G0W0@r2SCAN, with the vacuum from r2SCAN predicts that calcite-type AlBO3 (10-14) [R-3c, No. 167] has an E_vac − E_VBM at the G0W0 level of 10.24 eV and an electron affinity from one-shot GW of 0.81 eV.